{"formula": "Pbcn-phase HfO2 with Si substituting 6.25% of the cations", "case": "Hf30Si2O64 SQS supercell, one configuration, matched to the polar phase's (111) plane at +1% biaxial strain, own lowest-energy orientation", "xc": "r2SCAN+rVV10", "V per cation [Å³]": 34.62, "average in-plane stress (positive = tensile, negative = compressive) [GPa]": 0.6}
{"formula": "Be-doped wurtzite ZnO with Be on 16.7% of cation sites", "case": "zero stress, one Zn40Be8O48 SQS supercell, coherent switching path through the planar layered-hexagonal structure", "xc": "r2SCAN+rVV10", "V/N_cation at the transition state [Å³]": 21.25, "c/a ratio in the transition-state geometry": 1.412, "calculated band gap Eg (at the transition state) [eV]": 1.92}
{"formula": "monoclinic P21/c ZrO2 doped with 6.25% Ge on the cation sites", "case": "Zr30Ge2O64 SQS supercell, one configuration, matched to the polar phase's (111) plane at +3% biaxial strain, own lowest-energy orientation", "xc": "r2SCAN+rVV10", "V per cation [Å³]": 34.31, "average in-plane stress (positive = tensile, negative = compressive) [GPa]": 1.3}
{"formula": "layer-ordered wurtzite ZnO with Mg on 50% of cation sites, all in every second (0001) cation layer", "case": "Zn24Mg24O48 supercell, zero stress", "xc": "r2SCAN+rVV10", "V per cation [Å³]": 23.43, "c/a lattice parameter ratio": 1.570, "average internal parameter u": 0.3870}
{"formula": "ZrO2:Sn (Pca2₁, Sn on 25% of cation sites)", "case": "zero pressure, single Zr24Sn8O64 SQS realization, uniform (no nucleation or domain walls) switching through the tetragonal phase", "xc": "r2SCAN+rVV10", "V/N_cation at the transition state [Å³]": 34.15, "calculated band gap Eg (at the transition state) [eV]": 4.05}
{"formula": "wurtzite GaN co-doped with Ca (16.7% of cation sites) and Hf (16.7% of cation sites)", "case": "zero stress, one Ga32Ca8Hf8N48 special quasirandom structure (SQS)", "xc": "r2SCAN+rVV10", "V per cation [Å³]": 25.65, "c/a lattice parameter ratio": 1.579, "average internal parameter u": 0.3856}
{"formula": "h-BN-like Al0.67Sc0.33N with 2.08% B substitution on the cation sublattice, layers constrained to be planar", "case": "zero stress, one Al31Sc16BN48 special quasirandom structure (SQS)", "xc": "r2SCAN+rVV10", "V per cation [Å³]": 21.70, "c/a lattice parameter ratio": 1.268}
{"formula": "rock salt Al0.75Sc0.25N with Zn on 6.25% of the cation sites and compensating vacancies on 2.08% of the N sites", "case": "stress-free, one quasi-random Al33Sc12Zn3N47 cell", "xc": "r2SCAN+rVV10", "V per cation [Å³]": 18.37}